First-principles data

According to rev-vdW-DF2//r2SCAN+rVV10, the reaction O-ZnMe* + H → O-Zn(CH2)* + H2 (hydrogen abstraction by a radical; following O-H* + ZnMe2 → O-ZnMe* + CH4; the grafted Zn is bonded to one O of the surface) on hydroxylated α-cristobalite SiO2(101) with 4.9 single silanols per nm² (1.63 nm² cell) (remark: not checked against measurements) has an activation barrier (from the adsorbed state) of 0.15 eV, a transition-state energy (relative to the separated reactants) of 0.08 eV, a reverse barrier (from the adsorbed products) of 0.29 eV and an overall barrier (largest rise from any state to a later one, desorption included) of 0.15 eV. According to HSE06-D3(BJ)//r2SCAN+rVV10 with a ωB97M-V cluster correction, the reaction GaCH3(g) + H* → GaH(CH3)* (insertion in a surface bond) at a surface Ge atom on Ge(111) surface covered with adsorbed hydrogen (1.25 nm² cell) (remark: not checked against measurements) has an activation barrier (from the adsorbed state) of 1.11 eV, a transition-state energy (relative to the separated reactants) of 0.74 eV, a reverse barrier of 2.10 eV and an overall barrier (largest rise from any state to a later one) of 1.11 eV. According to HSE06-D3(BJ)//r2SCAN+rVV10 with a ωB97M-V cluster correction, the reaction Si-H* + InCl3 → Si-InCl2* + HCl (ligand exchange on a hydrogen-ended surface) on H/Si(100)-(2×1) with one H at each end of every dimer (1.18 nm² cell) (remark: not checked against measurements; a higher saddle may lie on the way; other bonds change too) has an activation barrier (from the adsorbed state) of 1.35 eV, a transition-state energy (relative to the separated reactants) of 0.54 eV, a reverse barrier (from the adsorbed products) of 1.00 eV and an overall barrier (largest rise from any state to a later one, desorption included) of 1.35 eV. According to rev-vdW-DF2//r2SCAN+rVV10, the etch step (*N)2(*NH)SiF + HF(g) → (*N)(*NH)SiF2 + *NH (HF breaking the Si-N back bond (to *N)) on a-Si3N4 (4.3 F nm⁻², 4.3 NH nm⁻²) (at the Si that starts bonded to F at 1.59, N at 1.69, N at 1.80 and N at 1.84 Å, whose 1.80 Å bond breaks, 1.16 nm² cell) (remark: r2SCAN+rVV10 missed its lab check on barriers; its edge-sharing tetrahedra may be unusually reactive; one patch of a glass that a learned potential made; one site of one small amorphous model; the surface is metastable, as it has a lower form) has an activation barrier (from the adsorbed state) of 1.16 eV and a transition-state energy (relative to the separated reactants) of 0.69 eV.